First-principles data

Q: What does r²SCAN+SOC give for a neutral indium-site vacancy (site 3 of 4) in ordered InP0.875As0.125 [#47] (simulation box of 32 atoms)?
A: The electronic density of states near the Fermi level (within about 0.4 eV) is 0.486 states/eV per atom.

Task: estimate the r2SCAN result for substitutional tungsten on the titanium site (next to 1 Rh and 12 Ti) in intermetallic Ti5Rh [#123] (1-in-20 replacement).
Answer: lattice constant a 3.054 angstrom, unit cell dimension c 10.42 angstrom, average bond length at the dopant site (13 nearest neighbors) 2.897 angstrom and volume change per atom -0.829 %

Q: What does r2SCAN give for intermetallic V7Pt [#139]?
A: The lattice constant a is 4.219 angstrom and the unit cell dimension c is 11.98 angstrom.

Task: estimate the HSE06 result for substitutional phosphorus on the selenium site in Y3Sb2Se [#164] (1-in-4 replacement).
Answer: electronic density of states near the Fermi level (within about 0.4 eV) 0.225 states/eV per atom

Task: estimate the PBEsol result for a (100)-oriented film of calcium scandium selenide CaScSe2 (roughly 8 Å in thickness, a {110} face of the cubic parent, outermost calcium substituted with strontium).
Answer: average distance from each atom to its closest neighbor 2.713 angstrom, distance between the outermost atomic planes 6.332 angstrom and distance from a substituted site to the nearest host atom in the film 2.883 angstrom

Task: estimate the HSE06 result for caesium hexafluoroplatinate(IV) [#164].
Answer: volume 19.5 Å3/atom

Task: estimate the PBEsol result for a neutral germanium-site vacancy (next to 1 Ge and 3 Si) in SnGeSi4 [#156] (36-atom supercell, referenced to the pure elements).
Answer: E_f 0.50 eV

Q: What does PBEsol give for intermetallic Ce6CoSn2 [#189]?
A: The volume is 24.5 Å3/atom.